When Cu$_{6}$HfO$_{8}$ (copper hafnium oxide) (Fm$\bar{3}$m, No. 225) is calculated with r2SCAN+U, the calculated density is 5.90 g/cm³ and the E$_{hull}$ (compound itself excluded from the hull) is 65 meV per atom.

We ran DFT-PBEsol on the (0001) surface of Au$_{2}$Ti$_{4}$N$_{3}$ (gold titanium nitride) (P$\bar{3}$m1, No. 164) and found that its E$_{surf}$ is 1.07 J/m².

We ran r2SCAN+rVV10 on triclinic PbHg30Be8TcSe40 (P1, No. 1) (remark: the magnetic order is undecided) and found that its largest site-resolved magnetic moment is 3.26 Bohr magnetons, its saturation magnetisation μ_0M_s is 0.03 T and its FM stabilisation energy against the most favourable competing order is -1 meV per magnetic atom.

We ran DFT-r2SCAN on a (10$\bar{1}$4)-oriented Th$_{2}$GeAs surface (R$\bar{3}$m, No. 166) and found that its E$_{surf}$ is 0.91 J/m².

When a (120)-oriented LaI$_{2}$F surface (I4/m, No. 87) is calculated with r2SCAN+rVV10, the E$_{surf}$ is 0.08 J/m².

We ran DFT-HSE06 on KBaSrYTi$_{4}$O$_{12}$ (Pmm2, No. 25) and found that its ΔH$_{f}$ is -3.19 eV per atom.

We ran DFT-r2SCAN on CuTi$_{3}$S$_{6}$ (copper titanium sulfide) (P$\bar{3}$1m, No. 162) and found that its compression modulus is 71 GPa.

We ran r2SCAN+rVV10 on a (11$\bar{2}$0)-oriented TaOI$_{3}$ surface (P6$_{3}$/mcm, No. 193) and found that its E$_{surf}$ is 0.11 J/m².